Simulation summary

KNaIrBr6 in P312; r²SCAN+rVV10; formation energy: -0.94 eV per atom
Ba<sub>5</sub>Ag<sub>5</sub>Zn<sub>2</sub> in C2/m, No. 12; r2SCAN; formation energy: -0.22 eV per atom
VCr<sub>3</sub> in Fm-3m, No. 225; r2SCAN; formation energy: 0.04 eV per atom
LaPdGe in I4<sub>1</sub>md, No. 109; r2SCAN; formation energy: -1.01 eV per atom
LaZn<sub>2</sub>In in Cmcm, No. 63; r2SCAN; formation energy: -0.49 eV per atom
Y5Mg3 in P4/mmm; r2SCAN; formation energy: -0.07 eV per atom
Ba<sub>3</sub>Au<sub>2</sub>Sn<sub>3</sub> in Cmcm, No. 63; r2SCAN; formation energy: -0.77 eV per atom
MnPd5In4 in P4/mmm; r2SCAN; formation energy: -0.55 eV per atom
Na3RhF7 in Cm; r2SCAN; formation energy: -2.43 eV per atom
Cs<sub>3</sub>U<sub>3</sub>SnSe<sub>8</sub> in R-3m, No. 166; r²SCAN+rVV10; formation energy: -1.46 eV per atom
(NH<sub>4</sub>)<sub>2</sub>NaVF<sub>6</sub> in C2/m, No. 12; r²SCAN+U; formation energy: -1.70 eV per atom
Ca2Rh2GaSn3 in Cm; r2SCAN; formation energy: -0.69 eV per atom
HfTi5Al3 in P63/mcm; r2SCAN; formation energy: -0.33 eV per atom
ZrCuRbTe2S in Cmcm; r²SCAN+rVV10; formation energy: -1.12 eV per atom
BaSrCu3CmO7 in Pmm2; r²SCAN+U; formation energy: -2.04 eV per atom
La5In in P-62m; r2SCAN; formation energy: -0.21 eV per atom